DFT results

At the DFT-PBE level, TiV₂MoN₄ in P3m1, no. 156 (P3m1 chemical order, 4% hetero-pairs) (remark: doubtful: it includes the strain energy of another functional's geometry) shows an energy relative to the P3m1 ordering with 9% unlike pairs of 5.510 meV/atom.